Computed values

monoclinic In<sub>3</sub>GaAl<sub>2</sub>As<sub>6</sub> [Cm] (+2.4% biaxial strain in the (001) plane, other dimensions held) was studied in HSE06, where its mean nearest-neighbour distance equals 2.537 Å, its shortest Ga–neighbor distance in the first coordination shell equals 2.495 Å and its longest center-to-vertex distance in the Ga coordination polyhedron equals 2.543 Å.
ZrPt2In5 [I4/mmm] (on the lattice of ZrNi2In5) was studied in PBEsol, where its mean nearest-neighbour distance equals 2.796 Å and its ⟨d⟩ from the Pt site to its 12 NNs equals 2.873 Å.
Within r2SCAN, monoclinic Bi<sub>4</sub>SnTe<sub>4</sub> [C2/m] (on the lattice of Y4SnTe4) is found to have a mean nearest-neighbour distance of 3.038 Å and a ⟨d⟩ from the Bi site to its 6 NNs of 3.135 Å.
tetragonal TaTcIrGa [P4<sub>2</sub>/mmc] (on the lattice of TaTcIrAl) was studied in r2SCAN, where its mean nearest-neighbour distance equals 2.684 Å and its ⟨d⟩ from the Ga site to its 8 NNs equals 2.684 Å.